Computed values

Within PBE+D3, O substituting for N (site 2 of 4) in GeSi2N4 [P21/m] (1 in 16) is found to have a net spin magnetisation per cell of 0.999 μB and a largest atomic spin magnetic moment of 0.320 μB.
A neutral Al vacancy (site 2 of 2) in Sc3InAl2N6 [C2] (36-atom cell) was studied in r²SCAN (remark: doubtful: the moment doesn't fit the electron count, so bands are partly filled on this k-mesh), where its net spin magnetisation per cell equals 2.714 μB and its largest atomic spin magnetic moment equals 0.289 μB.
B substituting for Zn in MgCdZnTe3 [P3m1] (1 in 4) was studied in r²SCAN (remark: doubtful: the moment doesn't fit the electron count, so bands are partly filled on this k-mesh), where its net spin magnetisation per cell equals 0.556 μB and its largest atomic spin magnetic moment equals 0.163 μB.
Zinc at the gallium position in monoclinic GaAl3O6 [Cm] (substituted fraction x = 1/4) was studied in r²SCAN, where its net spin magnetisation per cell equals 1 μB and its largest atomic spin magnetic moment equals 0.113 μB.
Nitrogen at the oxygen position (site 6 of 6) in monoclinic NbTaO5 [P2/m] (N doping level: 10%) was studied in GGA-PBE (remark: doubtful: the moment doesn't fit the electron count, so bands are partly filled on this k-mesh), where its net spin magnetisation per cell equals 0.714 μB and its largest atomic spin magnetic moment equals 0.357 μB.
Within GGA-PBE, antimony at the silicon position in monoclinic GaNaSi2O6 [C2/c] (Sb doping level: 12.5%) is found to have a net spin magnetisation per cell of 1 μB and a largest atomic spin magnetic moment of 0.222 μB.
Tin at the aluminum position in rhombohedral LiAlS2 (lithium aluminum disulfide) [R3m] (substituted fraction x = 1/7) was studied in rSCAN, where its net spin magnetisation per cell equals 1 μB and its largest atomic spin magnetic moment equals 0.185 μB.
Within SCAN, copper at the zinc position in orthorhombic ZnMgGeO4 [Imma] (substituted fraction x = 1/4) is found to have a net spin magnetisation per cell of 1 μB and a largest atomic spin magnetic moment of 0.706 μB.
Within LAK, cadmium at the aluminum position in rhombohedral AlGa2InO6 [R3] (substituted fraction x = 1/4) is found to have a net spin magnetisation per cell of 1 μB and a largest atomic spin magnetic moment of 0.131 μB.
Thallium at the silicon position in trigonal SiGe11 [P3m1] (substituted fraction x = 1/4) was studied in revPBE (remark: doubtful: the moment doesn't fit the electron count, so bands are partly filled on this k-mesh), where its net spin magnetisation per cell equals 0.593 μB and its largest atomic spin magnetic moment equals 0.092 μB.
Tellurium on a lattice site in a sheet of As (arsenic) (biaxially strained in plane by +2%, doped at 1 in 32) was studied in GGA-PBEsol (remark: doubtful), where its net spin magnetisation per cell equals 0.493 μB and its largest atomic spin magnetic moment equals 0.079 μB.
Silicon at the scandium position in hexagonal Al2ScN3 [P6_3mc] (substituted fraction x = 1/6) was studied in r²SCAN (remark: doubtful: the moment doesn't fit the electron count, so bands are partly filled on this k-mesh), where its net spin magnetisation per cell equals 0.840 μB and its largest atomic spin magnetic moment equals 0.137 μB.